Cd2SbAsS4Br2 (space group Cm)
functional: revPBE0
remark: doubtful: it includes the strain energy of another functional's geometry
energy of mixing from CdAsS2Br and CdSbS2Br in the C2/m structure: 2.941 meV/atom